Compound & Case & Method & Remark & Harmonic wavenumber [cm-1] \\
\hline
hydroxylated α-cristobalite SiO2(101) (single silanols, 4.9 OH/nm²) & band of the bend of OH bonded to Si (mixed with the Si-O stretch of OH bonded to Si; motion of the slab's own bonds; the 2nd highest in wavenumber of 3 such; one mode per cell) at the reacting site before the step Hf-O-H* + ZrCl4 → Hf-O-ZrCl3* + HCl (earlier: HfCl4 binds at O-H and loses Cl as HCl, then H2O replaces the grafted group's Cl with OH, releasing HCl (three times)), cell area 1.6 nm² & r²SCAN+rVV10 & such values missed their lab check in r2SCAN+rVV10 & 987 \\